Calculated properties

1. calciotantite (CaTa4O11): DFT (r2SCAN) shear modulus G 57 GPa, tensile modulus 155 GPa
2. orthorhombic Y2NiSi3 [Fmmm, #69]: DFT (r2SCAN) shear modulus G 80 GPa, tensile modulus 194 GPa
3. Sc2TiC2Bi2 [R-3m]: r2SCAN+D4 shear modulus G 33 GPa, tensile modulus 86 GPa
4. orthorhombic CaMgTe2 [Pnma, #62]: r2SCAN+rVV10 shear modulus G 26 GPa, tensile modulus 65 GPa
5. tetragonal NaLiO [P4/nmm, #129]: DFT (r2SCAN) shear modulus G 48 GPa, tensile modulus 117 GPa
6. monoclinic Th7Ge2Si11 [Pm, #6]: DFT (r2SCAN) shear modulus G 46 GPa, tensile modulus 122 GPa
7. Sr2CaF6 [I4/mmm]: r2SCAN+rVV10 shear modulus G 38 GPa, tensile modulus 98 GPa
8. V3Ni10Al [C2/m]: DFT (r2SCAN) shear modulus G 94 GPa, tensile modulus 247 GPa
9. Y2MgBe2Si2O10 [P21/c]: DFT (r2SCAN) shear modulus G 99 GPa, tensile modulus 247 GPa
10. rhombohedral Ti5C3O2 [R-3m, #166]: DFT (r2SCAN) shear modulus G 140 GPa, tensile modulus 352 GPa
11. Hg2Zn2Se3S [Pc]: r2SCAN+rVV10 shear modulus G 20 GPa, tensile modulus 55 GPa
12. tetragonal Re2Al [I4/mmm, #139]: DFT (r2SCAN) shear modulus G 154 GPa, tensile modulus 390 GPa